Computed values

| formula | space group | method | calculated bandgap energy [eV] |
|---|---|---|---|
| K₂MgGeS₄ | I4̄2m, No. 121 | HSE06 | 4.04 |
| KMn(SO₄)₂ | C2/m, No. 12 | r2SCAN+U | 1.49 |
| La₂O₂Te (lanthanum oxytelluride) | I4/mmm, No. 139 | HSE06 | 2.78 |
| Cs₄Au₂(CN)Cl | Cm, No. 8 | HSE06 | 2.02 |